aminated (001) surface of monoclinic HfO₂ with bridging NH₂ and OH densities of 3.8 and 3.8 nm⁻², respectively, reaction O-H* + Ru(tmm)(CO)3 → O-Ru(CO)3(tmm·H)* (Ru(tmm)(CO)3 = tricarbonyl(trimethylenemethane)ruthenium), 1.06 nm² surface unit cell
functional: ωB97M-V//r2SCAN+rVV10
remark: r2SCAN+rVV10 missed its lab check on barriers; a lower path may exist; crowded by its periodic images; the slab has a lower form
energy of the transition state with respect to the separated reactants: 2.04 eV